Computed values

cubic molybdenum cobalt nickel germanide (Mo<sub>6</sub>Co<sub>8</sub>Ni<sub>8</sub>Ge<sub>7</sub>) (Fm-3m) / PBE / lattice parameter a 11.34 Å
trigonal ordered Sb<sub>2</sub>Se<sub>0.5</sub>S<sub>0.5</sub> (P-3m1) / rev-vdW-DF2 / atomic volume 27.6 Å³/atom
rhombohedral V<sub>2</sub>CO (R-3m), -4.5% (0001) biaxial strain / PBEsol / calculated band gap 0.00 eV
Hf3Al3C5 (P63/mmc), at 5 GPa / PBEsol / calculated band gap 0.00 eV
orthorhombic ordered Ba<sub>0.5</sub>Ca<sub>0.5</sub>MgZn (Amm2), -1% (100) biaxial strain / PBE / density of electronic states g(E) within roughly 0.4 eV on either side of the Fermi level 0.647 states/eV per atom / average of the two in-plane principal stresses (tension taken as positive) -0.627 GPa
Pb6C5Ge (P31m) / r2SCAN / formation energy per atom 1.24 eV per atom
trigonal Ge<sub>7</sub>C (P3m1), +1.6% biaxial strain parallel to (0001), zero out-of-plane strain / r2SCAN (remark: doubtful: the k-mesh, or the interpolation on it, may be too coarse) / density of electronic states g(E) within roughly 0.2 eV on either side of the Fermi level 0.064 states/eV per atom
trigonal chromium manganese antimonide (Cr<sub>2</sub>MnSb<sub>3</sub>) (P-3m1), +0.5% (0001) biaxial strain / r2SCAN / magnetization M 1.57 μB/atom